Simulation summary

NiCuSn2 (#51) / LDA / density of states within about 0.4 eV of the Fermi energy 0.488 states/eV per atom
Nb2WMoSe8 (P3m1), neutral Se vacancy (site 7 of 8), 36-atom cell / GFN1-xTB (tight binding) (remark: doubtful: it relaxed to a cell whose proportions differ from the given one's by over 8%) / density of states within about 0.4 eV of the Fermi energy 0.608 states/eV per atom
TiSe3 (#11), P substituting for Se (P(Se)) (site 3 of 3), 1 in 24 / rVV10 / density of states within about 0.4 eV of the Fermi energy 0.264 states/eV per atom
MgTi3Co4 (#166) / r²SCAN / density of states within about 0.4 eV of the Fermi energy 0.367 states/eV per atom / spin polarization ratio near the Fermi energy 72.87 % / highest spin magnetic moment among all atomic sites 1.080 μB
Ge4Si11C (#6), neutral Si vacancy (V(Si)) (site 6 of 11), 32-atom cell / HSE06 / density of states within about 0.4 eV of the Fermi energy 0.089 states/eV per atom
Sn3Ge5C2 (#44), Sb substituting for Ge (Sb(Ge)) (next to 2 Ge and 2 Sn), 1 in 25 / r²SCAN / density of states within about 0.4 eV of the Fermi energy 0.179 states/eV per atom
LaNi4Si (#65), Zr substituting for La (Zr(La)), 1 in 6 / HSE06 / density of states within about 0.4 eV of the Fermi energy 0.429 states/eV per atom
Mg2ScCu (C2/m) / SOGGA / density of states within about 0.4 eV of the Fermi energy 0.681 states/eV per atom
Ti9ZnIn2 (#123) / HSE12s / density of states within about 0.4 eV of the Fermi energy 0.889 states/eV per atom
Ba5Ga5Sn (P-6m2), neutral Ba interstitial, 33-atom cell / HSE06 / density of states within about 0.4 eV of the Fermi energy 0.257 states/eV per atom
Ni3Zn (#139), neutral Ni vacancy (V(Ni)) (site 3 of 3), 32-atom cell / r2SCAN+rVV10 / density of states within about 0.4 eV of the Fermi energy 0.841 states/eV per atom / spin polarization ratio near the Fermi energy -50.52 % / total magnetization of the cell 9.323 μB / highest spin magnetic moment among all atomic sites 0.610 μB
LaAuCu4 (F-43m), neutral Au-on-Cu antisite, 24-atom cell / r²SCAN / density of states within about 0.4 eV of the Fermi energy 0.437 states/eV per atom
Sn5Ge7 (#115), P substituting for Ge (P(Ge)) (site 4 of 4), 1 in 14 / PBEsol / density of states within about 0.4 eV of the Fermi energy 0.202 states/eV per atom
Sc3Cu7Zn2 (#166), Ag substituting for Cu (Ag(Cu)) (7-fold site), 4.76% Ag / r2SCAN+D3(BJ) / density of states within about 0.4 eV of the Fermi energy 0.617 states/eV per atom
PdAuSn4 (#123), Cd substituting for Sn (Cd(Sn)), 12.5% Cd / PBEsol / density of states within about 0.4 eV of the Fermi energy 0.394 states/eV per atom
CaY2Cu2Al7 (#12) / HSEsol / density of states within about 0.4 eV of the Fermi energy 0.324 states/eV per atom
CaV4O8 (#1), neutral vanadium vacancy (Vac(V)) (site 2 of 4), 26-atom cell / r²SCAN / density of states within about 0.4 eV of the Fermi energy 0.178 states/eV per atom / spin polarization ratio near the Fermi energy 99.71 % / total magnetization of the cell 7 μB / highest spin magnetic moment among all atomic sites 1.006 μB
Sr2Ni (#2) / HSE06 / density of states within about 0.4 eV of the Fermi energy 0.681 states/eV per atom
Y2CuAl7 (#99), neutral Al vacancy (V(Al)) (site 1 of 5), 30-atom cell / r²SCAN / density of states within about 0.4 eV of the Fermi energy 0.305 states/eV per atom
MgAu2Bi (#123), neutral Mg-on-Au antisite defect (Mg(Au)), 32-atom cell / MS0 (remark: doubtful) / density of states within about 0.4 eV of the Fermi energy 0.325 states/eV per atom
WAl5 (#182), Mo substituting for Al (Mo(Al)) (site 3 of 3), 1 in 30 / r²SCAN / density of states within about 0.4 eV of the Fermi energy 0.268 states/eV per atom
Ta2W4Mo (#166) / r2SCAN+rVV10 / density of states within about 0.4 eV of the Fermi energy 0.386 states/eV per atom
TaW3Se6Te2 (#187) / r2SCAN+rVV10 / density of states within about 0.4 eV of the Fermi energy 0.210 states/eV per atom
TaMo2B2 (#127) / vdW-DF2 / density of states within about 0.4 eV of the Fermi energy 0.472 states/eV per atom